{"formula": "ZrSPo", "sg": "Pnma", "xc": "r2SCAN+D3(BJ)", "volume [Å³/atom]": 28.3}